Computed values

Q: What does DFT (PBEsol) give for AlInGaAsP$_2$ [C222$_1$]?
A: The Vickers hardness (empirical estimate) is 5.985 GPa, the longitudinal speed of sound in a polycrystal is 5.460 km/s, the transverse speed of sound in a polycrystal is 3.051 km/s and the elastic Debye temperature is 357.4 K.